Simulation summary

According to DFT (PBEsol), Ga₈As₃Sb₅ in P3m1 has an average volume per atom of 26.3 Å3/atom.
According to DFT (PBEsol), TaV₃Pd₄ in P-1 has an average volume per atom of 14.4 Å3/atom.